First-principles data

ordered Ru2Si0.5Ge0.5 (#31) by r²SCAN → elastic Debye temperature 443.3 K
Mg2CuAlTe4 (I-42m) by r²SCAN → elastic Debye temperature 216.2 K
RbLaSe2 (#166), on the lattice of RbLaS2 by GGA-PBEsol → elastic Debye temperature 230.5 K
Ca2Cu2Zn (Immm) by GGA-PBEsol → elastic Debye temperature 254.2 K
PtPd2Cu (P4/mmm) by GGA-PBEsol → elastic Debye temperature 302.2 K
Ge2Si7C (#44) by MACE-MPA-0 (machine-learned potential) → elastic Debye temperature 466.5 K
Sc4SnSe3 (Cmmm), on the lattice of Sc4GeSe3 by HSE06 → elastic Debye temperature 387.2 K
Lu2SnSe (R-3m) by GGA-PBEsol → elastic Debye temperature 187.1 K
Ta5TiGa2C2 (#38) by GGA-PBEsol → elastic Debye temperature 391.6 K
PdAu5Cu4 (Cmmm) by GGA-PBEsol → elastic Debye temperature 236.4 K
Cr5Ru3 (#65), on the lattice of Cr5Fe3 by GGA-PBEsol → elastic Debye temperature 542.6 K
indium vanadate (#63) by GGA-PBEsol → elastic Debye temperature 416.5 K
Pd2GaPb3 (#42) by r²SCAN → elastic Debye temperature 158.4 K
K2CdSn (Cmcm) by r²SCAN → elastic Debye temperature 161.9 K
Lu3NbO7 (#62) by HSE06 → elastic Debye temperature 439.0 K
ZrTi2S (#63) by GGA-PBEsol → elastic Debye temperature 508.4 K
Hf3PO (#63) by r²SCAN → elastic Debye temperature 357.4 K
Cd2GeSe4 (#82) by MACE-MPA-0 (machine-learned potential) → elastic Debye temperature 182.3 K
Pd5Bi (#67) by GGA-PBEsol → elastic Debye temperature 239.9 K
ordered Ga0.625Al0.375As0.125Sb0.875 (#25) by PET-OMAD-S (machine-learned potential) → elastic Debye temperature 258.2 K
TiTaFePt (#216) by r²SCAN → elastic Debye temperature 267.3 K
LaBiCu2O4 (#164) by WC → elastic Debye temperature 244.4 K
Mg3Cd2HgSe6 (P3m1) by SG4 → elastic Debye temperature 185.1 K
Ti3Ru4Ni2Al3 (#156) by PET-OMat-S (machine-learned potential) → elastic Debye temperature 485.2 K
Al6PAs5 (#146) by HSE06 → elastic Debye temperature 418.6 K
Rh2Sn3Pb (Fmm2) by GGA-PBEsol → elastic Debye temperature 269.0 K
Ga2CS (#122), on the lattice of Al2CS by GGA-PBEsol → elastic Debye temperature 494.3 K
3R-CaSi2 (R-3m) by LDA → elastic Debye temperature 534.0 K
CsHSb2MoO9 (#14) by HSE06 (remark: doubtful: the cell isn't fully relaxed) → elastic Debye temperature 244.8 K
CdSnTe2 (#123) by r²SCAN → elastic Debye temperature 204.6 K
MgIn2SiO6 (R-3) by r²SCAN → elastic Debye temperature 612.2 K
Ac2SeH4 (#166) by GGA-PBEsol → elastic Debye temperature 291.7 K